Computed values

With r2SCAN, we obtain for IrInSb (iridium indium antimonide) [F$\bar{4}$3m] a mean Bader charge (Ir) of -1.19 e, a mean Bader charge (In) of 0.79 e and a mean Bader charge (Sb) of 0.40 e. With r2SCAN, we obtain for face-centered cubic barium metal a mean Bader charge (Ba) of 0.00 e. Calculations on SrAcON [P4/mmm] with r2SCAN yield a mean Bader charge (Sr) of 1.50 e, a mean Bader charge (Ac) of 1.98 e, a mean Bader charge (O) of -1.52 e and a mean Bader charge (N) of -1.96 e. Calculations on YAlS$_3$ (yttrium aluminum sulfide) [Ama2] with r²SCAN+rVV10 yield a mean Bader charge (Y) of 2.05 e, a mean Bader charge (Al) of 2.34 e and a mean Bader charge (S) of -1.46 e. With r2SCAN, we obtain for ZnSiP [C2/m] a mean Bader charge (Zn) of 0.65 e, a mean Bader charge (Si) of 0.49 e and a mean Bader charge (P) of -1.14 e. Calculations on CaAgGa intermetallic [Pnma] with r2SCAN yield a mean Bader charge (Ca) of 1.39 e, a mean Bader charge (Ag) of -0.95 e and a mean Bader charge (Ga) of -0.44 e. With r2SCAN, we obtain for BaTcF$_6$ (barium technetium fluoride) [R$\bar{3}$] a mean Bader charge (Ba) of 1.79 e, a mean Bader charge (Tc) of 2.41 e and a mean Bader charge (F) of -0.70 e. Calculations on SrMnOS [Cmc21] with r2SCAN yield a mean Bader charge (Sr) of 1.56 e, a mean Bader charge (Mn) of 1.29 e, a mean Bader charge (O) of -1.42 e and a mean Bader charge (S) of -1.42 e. Calculations on CaPd$_3$V$_4$O$_{12}$ (calcium palladium vanadium oxide) [R$\bar{3}$] with r²SCAN+U yield a mean Bader charge (Ca) of 1.60 e, a mean Bader charge (Pd) of 1.00 e, a mean Bader charge (V) of 2.21 e and a mean Bader charge (O) of -1.12 e. Calculations on C$_{20}$H$_{14}$Co [P$\bar{1}$] with r²SCAN+rVV10 yield a mean Bader charge (Co) of 0.77 e, a mean Bader charge (C) of -0.09 e and a mean Bader charge (H) of 0.07 e. With r2SCAN, we obtain for Ag$_3$Au intermetallic [I4/mmm] a mean Bader charge (Ag) of 0.12 e and a mean Bader charge (Au) of -0.36 e. Calculations on Sc$_2$CuAl$_3$ intermetallic [R$\bar{3}$m] with r2SCAN yield a mean Bader charge (Sc) of 1.40 e, a mean Bader charge (Cu) of -1.74 e and a mean Bader charge (Al) of -0.36 e. With r2SCAN, we obtain for Sc$_3$CuZn intermetallic [Cmcm] a mean Bader charge (Sc) of 1.19 e, a mean Bader charge (Cu) of -1.72 e and a mean Bader charge (Zn) of -1.65 e. Calculations on C$_8$H$_{13}$NO$_7$ [P$\bar{1}$] with r²SCAN+rVV10 yield a mean Bader charge (C) of 0.73 e, a mean Bader charge (H) of 0.30 e, a mean Bader charge (O) of -1.24 e and a mean Bader charge (N) of -1.14 e. Calculations on Ta$_4$MoSe$_{10}$ (tantalum molybdenum selenide) [Cm] with r²SCAN+rVV10 yield a mean Bader charge (Ta) of 1.66 e, a mean Bader charge (Mo) of 0.97 e and a mean Bader charge (Se) of -0.76 e. With r2SCAN, we obtain for RuPdPt$_2$ intermetallic [P4/mmm] a mean Bader charge (Ru) of 0.43 e, a mean Bader charge (Pd) of 0.06 e and a mean Bader charge (Pt) of -0.24 e. With r²SCAN+rVV10, we obtain for β-palladium dichloride a mean Bader charge (Pd) of 0.68 e and a mean Bader charge (Cl) of -0.34 e. Calculations on Ti$_3$NbGa intermetallic [P2$_1$/m] with r2SCAN yield a mean Bader charge (Ti) of 0.70 e, a mean Bader charge (Nb) of -0.77 e and a mean Bader charge (Ga) of -1.34 e. Calculations on Cs2UCd2As4 [C2/m] with r²SCAN+rVV10 yield a mean Bader charge (Cs) of 0.74 e, a mean Bader charge (U) of 1.68 e, a mean Bader charge (Cd) of 0.39 e and a mean Bader charge (As) of -0.99 e. With r²SCAN+rVV10, we obtain for Y$_6$SbTe$_2$Se$_3$ [C2/m] a mean Bader charge (Y) of 1.67 e, a mean Bader charge (Sb) of -1.86 e, a mean Bader charge (Te) of -1.47 e and a mean Bader charge (Se) of -1.73 e. With r2SCAN, we obtain for Ac2AuIrO8 [P-1] a mean Bader charge (Au) of 1.09 e, a mean Bader charge (Ac) of 2.36 e, a mean Bader charge (Ir) of 2.36 e and a mean Bader charge (O) of -1.02 e. With r2SCAN, we obtain for Y6Zn23 [Fm-3m] a mean Bader charge (Y) of 1.50 e and a mean Bader charge (Zn) of -0.37 e. Calculations on K3Sr3AlP4 [P63mc] with r²SCAN+rVV10 yield a mean Bader charge (K) of 0.72 e, a mean Bader charge (Sr) of 1.41 e, a mean Bader charge (Al) of 2.08 e and a mean Bader charge (P) of -2.12 e. With r²SCAN+U, we obtain for CaCr$_2$(P$_2$O$_7$)$_2$ [P1] a mean Bader charge (Ca) of 1.67 e, a mean Bader charge (Cr) of 1.99 e, a mean Bader charge (P) of 3.89 e and a mean Bader charge (O) of -1.52 e. Calculations on Y$_9$Al$_3$N$_2$ (yttrium aluminum nitride) [P$\bar{3}$m1] with r2SCAN yield a mean Bader charge (Y) of 1.32 e, a mean Bader charge (Al) of -2.33 e and a mean Bader charge (N) of -2.09 e. Calculations on La2CuAs3O [Pnma] with r2SCAN yield a mean Bader charge (La) of 1.80 e, a mean Bader charge (Cu) of 0.11 e, a mean Bader charge (As) of -0.78 e and a mean Bader charge (O) of -1.36 e. Calculations on LiPuO2(PO4) [P-1] with r²SCAN+U yield a mean Bader charge (Li) of 0.92 e, a mean Bader charge (Pu) of 2.83 e, a mean Bader charge (P) of 3.88 e and a mean Bader charge (O) of -1.27 e. Calculations on Sc$_2$Mg$_3$Zr$_2$ intermetallic [Cmmm] with r2SCAN yield a mean Bader charge (Sc) of 0.99 e, a mean Bader charge (Mg) of -0.23 e and a mean Bader charge (Zr) of -0.65 e. Calculations on Ca2Au3Al4Si2 [Cmmm] with r2SCAN yield a mean Bader charge (Ca) of 1.42 e, a mean Bader charge (Au) of -3.00 e, a mean Bader charge (Al) of 1.79 e and a mean Bader charge (Si) of -0.49 e. With r2SCAN, we obtain for GaZrS (gallium zirconium sulfide) [P4/nmm] a mean Bader charge (Ga) of -0.51 e, a mean Bader charge (Zr) of 1.77 e and a mean Bader charge (S) of -1.25 e. With r2SCAN, we obtain for Sc$_5$MgRu$_6$ intermetallic [Immm] a mean Bader charge (Sc) of 1.47 e, a mean Bader charge (Mg) of 1.57 e and a mean Bader charge (Ru) of -1.49 e. Calculations on Sr$_2$RhAgN (strontium rhodium silver nitride) [P4/mmm] with r2SCAN yield a mean Bader charge (Sr) of 1.37 e, a mean Bader charge (Rh) of -0.36 e, a mean Bader charge (Ag) of -1.03 e and a mean Bader charge (N) of -1.34 e.